Computed values

According to DFT (PBE), Sc2H (Pn-3m) has a magnetic moment of 0.0 μ_B/atom.
At the DFT (r2SCAN) level, VW4C5 (R-3m) shows a cell volume per atom of 10 Å^3/atom.
At the DFT (r2SCAN) level, Tl2Cu3FeSe4 (Cmme) shows a max. atomic moment of 3.26 μB, a saturation magnetic polarisation Js of 0.00 T, an unsigned degree of spin polarisation at EF of 0.0 % and a FM stabilisation energy against the most favourable competing order of -107 meV per magnetic atom.
At the DFT (r2SCAN) level, ReTcO4 (P2/c) shows a cell volume per atom of 10 Å^3/atom.
According to hybrid DFT (HSE06), MgBeH4 (Cmcm) has a magnetic moment of 0.0 μ_B/atom.
At the hybrid DFT (HSE06) level, Ba2SiTe4 (P21/m) shows a calculated VBM–CBM gap of 1.9 eV.
According to hybrid DFT (HSE06), RbBiCdF6 (P-6) has a calculated Eg (direct) of 6.24 eV.
According to r2SCAN+U, TlFeO3 (Pnma) has a maximal altermagnetic spin-splitting energy of 0.18 eV, an average altermagnetic spin splitting of 0.022 eV and an E(lowest non-altermagnetic order) − E(lowest altermagnetic order) of 23.3 meV per magnetic atom.